| formula | space group | system | method | remark | result |
|---|---|---|---|---|---|
| Si2CN4 | Aea2 | -1% uniaxial strain along [010] | GFN1-xTB (tight binding) | - | hole mass (harmonic mean over directions) 2.712 m_e; energy relative to the unstrained cell 0.952 meV/atom; uniaxial stress, positive in tension -2.119 GPa |
| BaCaAsBr | R-3m | - | DFT-r2SCAN | doubtful | hole mass (harmonic mean over directions) 8.567 m_e |
| Mg2Hg3ZnS6 | #156 | at a pressure of 2 GPa | EV93 | - | hole mass (harmonic mean over directions) 0.478 m_e |
| RaCaScPO6 | #216 | - | LAK | doubtful | hole mass (harmonic mean over directions) 1.615 m_e |
| Cd2Al2S2Se3 | #164 | - | r2SCAN+D3(BJ) | - | hole mass (harmonic mean over directions) 0.493 m_e |
| Ga2Al3P5 | R3m | +3.6% uniaxial strain along [11-20], other dimensions held | DFT-r2SCAN | - | hole mass (harmonic mean over directions) 0.299 m_e; energy relative to the unstrained cell 13.13 meV/atom; uniaxial stress, positive in tension 5.661 GPa |
| KBaTeF | #129 | - | LMBJ | doubtful | hole mass (harmonic mean over directions) 1.420 m_e |
| Hf3Si3N8 | #146 | (0001)-plane biaxial strain: +4.5%, cell clamped out of plane | MS2 | doubtful | hole mass (harmonic mean over directions) 2.427 m_e |